compound; system; theory; average Sc-N bond distance [Å]; closest intermolecular H···H contact [Å]; shortest non-bonded C...H distance between molecules [Å]; closest intermolecular C···C contact [Å]
solid Sc(iPr-guan)3; P-1 phase, molecular solid, 2 formula units in each primitive cell; rev-vdW-DF2; 2.232; 2.12; 2.78; 3.61